DFT results

formula  space group  theory  remark  energy relative to the composition-weighted average of SrMg₅Pd₂ and SrIn₅Pd₂ in their Immm forms [meV atom⁻¹]
SrMg4InPd2  Immm  GGA-PBEsol  doubtful: the cell and its end members may not have kept one structure  -15.11